Simulation summary

a single Cu adatom on one layer of pseudomorphic Rh on Cu(111) by r2SCAN+rVV10 (remark: this method missed its lab check on metal adatoms; the slab's magnetism may be an artefact; the added element's arrangement is assumed) -> E_ads (vs. isolated atom, negative = bound) -3.227 eV